Within DFT-PBEsol, an inverse perovskite Ca3TlN(2 1 1) slab is found to have a workfunction of 2.59 eV.